Computed values

Formula & Symmetry & Theory & Largest spin moment on one atom [μB] \\
\hline
Co9EuSi2 & I4_1/amd & GGA-PBEsol & 6.366 \\